Computed values

Gd$_{4}$GeO$_{8}$ (space group Pnma) was studied in r2SCAN, where its average volume per atom equals 14.1 Å^3/atom.
Within r2SCAN with spin–orbit coupling, n-type carriers in BaAs$_{3}$ (space group C2/m) (remark: The undoped crystal's own electrons and holes change the coefficient by 10 μV/K or more up to 10²⁰ per cm³ at 300 K, up to 10²⁰ at 600 K and up to 10²⁰ at 900 K, and the second set's often at heavier doping and lower temperature too. Those values, of which some even have their sign reversed, hang on the overlap, and on giving electrons and holes the same relaxation time. r2SCAN can close a real gap) is found to have a Seebeck coefficient at 900 K and a carrier concentration of 1e+18 cm⁻³ of -15 uV/K, a Seebeck coefficient at 900 K and a carrier concentration of 1e+19 cm⁻³ of -18 uV/K, a Seebeck coefficient at 900 K and a carrier concentration of 1e+20 cm⁻³ of -46 uV/K and a Seebeck coefficient at 900 K and a carrier concentration of 1e+21 cm⁻³ of -90 uV/K.
Within r2SCAN+rVV10, K$_{2}$ThSeS$_{2}$ (space group C2/m) is found to have an avg. on-site spring constant k of K of 39 N/m, an avg. on-site spring constant k of Th of 184 N/m, an avg. on-site spring constant k of Se of 86 N/m and an avg. on-site spring constant k of S of 84 N/m.
CuPdTeO$_{6}$ (space group C2/c) was studied in r2SCAN (remark: without LO-TO splitting), where its maximum zone-center phonon frequency (no LO-TO splitting) equals 671 1/cm.
Na$_{2}$CS$_{3}$ (space group C2/c) was studied in r2SCAN with spin–orbit coupling, where its intrinsic thermopower at 900 K with a scattering rate proportional to the density of states equals -516 uV/K.
Ni2MnIn (space group Fm-3m) was studied in r2SCAN, where its Ni-projected mean phonon frequency equals 166 1/cm, its Mn-projected mean phonon frequency equals 185 1/cm and its In-projected mean phonon frequency equals 145 1/cm.
Within r2SCAN, Na$_{5}$Nd$_{4}$Ge$_{4}$O$_{16}$F (space group I-4) is found to have a second-order elastic constant C$_{16}$ of -0.8 GPa.
3R-MoSeS was studied in r2SCAN and r2SCAN+rVV10 (remark: signs depend on the cell's orientation), where its Pockels coefficient r$_{33}$ equals 7.01 pm/V, its Pockels coefficient r$_{51}$ equals 0.34 pm/V, its Pockels coefficient r$_{13}$ equals 0.18 pm/V and its Pockels coefficient r$_{22}$ equals 0.11 pm/V.
YScIn$_{2}$O$_{6}$ (space group R3) was studied in HSE06, where its high-frequency dielectric constant ε$_{∞}$ equals 3.97, its n equals 1.99, its birefringence δ equals 0.051, its reflectance R (hν < E$_{g}$) equals 0.110 and its α$_{el}$ equals 15.4 Å³ per formula unit.
Electrons in Ba2ZnBiSb (space group Cmc21) was studied in HSE06 with spin–orbit coupling, where its Seebeck coefficient at 900 K and a carrier concentration of 1e+18 cm⁻³ equals -74 uV/K, its Seebeck coefficient at 900 K and a carrier concentration of 1e+19 cm⁻³ equals -209 uV/K and its Seebeck coefficient at 900 K and a carrier concentration of 1e+20 cm⁻³ equals -155 uV/K.
ordered GaAs$_{0.25}$P$_{0.75}$ (space group P-43m) was studied in r2SCAN, where its static ε$_{r}$ equals 11.8.
hexagonal LiMnBO$_{3}$ was studied in r2SCAN+U and HSE06, where its high-frequency dielectric constant ε$_{∞}$ equals 2.96, its ionic dielectric constant equals 4.18, its n equals 1.72, its birefringence δ equals 0.049, its reflectance R (hν < E$_{g}$) equals 0.070 and its α$_{el}$ equals 5.70 Å³ per formula unit.